wurtzite GaN, Rh_i defect, charge +1, spin 1, about C3v symmetry, nucleus: N with 4 Ga at 1.94 to 2.05 Å and 1 Rh at 2.42 Å, 2.42 Å from the atom with the most spin, mean of 3 alike by PBEsol on HSE06 geometries → isotropic ¹⁴N hyperfine coupling a 19.9 MHz, axial ¹⁴N hyperfine coupling b (A∥ = a + 2b) 2.46 MHz, quadrupole coupling eQVzz/h of ¹⁴N -0.59 MHz, net spin on the atom (in its Voronoi cell) 0.102 electrons
gaseous VCl3(OSiMe3), name: trichloro(trimethylsiloxo)vanadium by ωB97M-V//ωB97X-D3(BJ) (remark: not checked against measurements; far from the other functionals) → vertical ionization energy 9.02 eV, anion vertical detachment energy 4.23 eV
α-cristobalite SiO2(101) surface with 4.9 Si-CH3 groups per nm², etch step (*O)3Si(CH3) + HF(g) + HF(g) → (*O)2SiF(CH3) + *OH + HF(g) (HF breaking the Si-O back bond, with a second HF as the proton's relay), 1.63 nm² surface cell by HSE06-D3(BJ)//r2SCAN+rVV10 (remark: the saddle covers only a later part of the step) → computed gap of the thin slab with its surface states (at the transition state) 7.31 eV
surface obtained by adding 7.3 O atoms per nm² to bare Al(111), recoil ejection of O from the surface, PKA: outermost O with 3 O–Al bonds to the surface, direction: outward normal, cell: 0.83 nm², temperature: 0 K by PBEsol on r2SCAN geometries (remark: the same calculation in r2SCAN missed its lab check on differences between elements' cohesive energies) → frozen-atom removal energy (to take neutral O far away with every atom frozen) 8.53 eV
(100) silicon with a 2×1 dimer reconstruction and every dimer atom singly Cl-terminated, etch step (*Si)2SnCl2 + Cl2(g) → (*Si)SnCl3 + *SiCl (Cl2 breaking the Sn-Si back bond; once the site has reacted with 1 Cl2; Sn in place of the reacting Si atom), 1.18 nm² surface cell by r2SCAN+rVV10 (remark: not checked against measurements; includes the strain of a crowded layer; other bonds change too) → reaction energy (from the separated reactants to the product) -2.68 eV
Al substituting for Si at the coincidence CoSi2–w-AlN interface (Si-terminated CoSi2(111), N-terminated AlN(000-1)), Γ = 1/1.10 atoms/nm², 9:13 interface supercell, twisted by 13.9°, AlN lattice strained 0.7% and 0.7% by DFT-PBEsol (remark: not checked against measurements; an idealized interface, with no sites tried inside the AlN) → segregation energy from a substitutional site in bulk CoSi2 (negative if bound) (most stable site) -0.99 eV
amorphous InGaO_x (In/Ga = 1/5), Ga atom (neighbours O at 1.83, 1.86 and 1.87 Å; H at 1.58 Å; nearest metal Ga at 2.93 Å; 1.58 Å from the defect) at an O vacancy holding two H (charge 0; as two H on metals; the missing O was bonded to 3 Ga; nearest metals Ga at 1.9 Å, Ga at 2.0 Å, Ga at 2.1 Å, Ga at 3.7 Å and Ga at 3.9 Å) by r2SCAN ΔSCF (remark: not checked against measurements; a learned potential made the glass) → core-level Ga 2p binding-energy shift (relative to its element's mean in the defect-free film) 0.19 eV
N vacancy near the interface of SiO2 on Si3N4, 1.8 Å from interface 1 on the amorphous Si3N4 side by DFT-r2SCAN (remark: one site in one model; a metastable level in HSE06; the defect moves or rebonds away from this site; the same calculation in HSE06 missed its lab check) → transition level above valence band of amorphous Si3N4 (+1/0) 1.76 eV, transition level above valence band of amorphous Si3N4 (0/-1) 1.73 eV
the reaction cyclo[CH2CH2CH2CH2CH2]* → cyclo[CH2CH2CH2CH2CH]* + H* on Co/Si-terminated CoSi2(110) by harmonic transition-state theory on RPBE//rev-vdW-DF2 → log10 of the backward rate constant in s⁻¹ (300 °C, per site at unit coverages) 7.1, log10 of the reaction probability per collision from the gas (300 °C) -15.5
gaseous ZnH(OtBu), name: (tert-butoxo)hydridozinc by binary-encounter-Bethe (BEB) theory on G0W0 levels//ωB97X-D3(BJ) (remark: not checked against measurements) → total electron-impact ionization cross section at 10 eV 0.0343 Å², total electron-impact ionization cross section at 12 eV 0.414 Å², total electron-impact ionization cross section at 15 eV 1.96 Å², total electron-impact ionization cross section at 20 eV 5.46 Å², total electron-impact ionization cross section at 30 eV 10.6 Å², total electron-impact ionization cross section at 50 eV 15.2 Å²
a single Cu adatom on one layer of pseudomorphic Co on Rh(111) by RPBE (remark: not checked against measurements; the added element's arrangement is assumed) → hopping diffusion barrier in the easiest direction 0.073 eV, barrier for exchange with a surface atom 0.756 eV
Si2H6* → SiH3SiH2* + H* on Ni/Si-terminated NiSi(111) with 0.6 iPr-dad per nm², 1.54 nm² cell, iPr-dad: 1,4-diisopropyl-1,4-diazabutadiene by harmonic transition-state theory on RPBE//rev-vdW-DF2 (remark: an adsorbed state may be short-lived; the reactant is unbound in this method, so this means little) → log10 of the forward rate constant in s⁻¹ (200 °C) 12.9, log10 of the forward rate constant in s⁻¹ (300 °C) 13.0, log10 of the forward rate constant in s⁻¹ (400 °C) 13.0
Si0.5Ge0.5(100)-2×1:H (one per dimer atom) + O (13.1 per nm²), recoil ejection of SiO2(OH)2 from the surface, kick along the outward normal to the group SiO2(OH)2 as a whole with ligands that it shared with its neighbours, which has 1 O-Ge and 1 O-Si bonds to the surface and whose Si lies 1.80 Å below the highest atom, 1.22 nm² cell at 0 K by RPBE on r2SCAN geometries (remark: not checked against measurements) → frozen-atom removal energy (to take neutral SiO2(OH)2 far away with every atom frozen) 9.04 eV
c-In2O3, O_i-Hf_In pair, q = -1, point group C1 by DFT-r2SCAN → bond length O-Hf (at the defect, 80-site cell, one k-point) 2.008 Å, net spin moment 0 μB
interstitial O atom close to the interface of amorphous HfO2 with single-layer MoS2, interface 2, depth 3.7 Å into a-HfO2, CN(Hf) = 1 and CN(O) = 1 for charge +1, CN(Hf) = 3 for charge -2 by HSE06+D3(BJ) (remark: one site in one model; the defect moves or rebonds away from this site; its depth differs with its charge; this method missed its lab check; includes rebonding) → mass-weighted displacement ΔQ between the charge states (0/-2) 24.5 amu^½ Å
aqueous [Cu(C5H8NO2)(H2O)3]⁺ + e⁻ → [Cu(C5H8NO2)(H2O)] + 2 H2O, ligand, in any protonation state: L-prolinate by ωB97M-V/SMD//B3LYP-D4 with 12 explicit outer waters (remark: the method's mean absolute error on like measurements is 0.19 V) → standard reduction potential vs SHE -0.26 V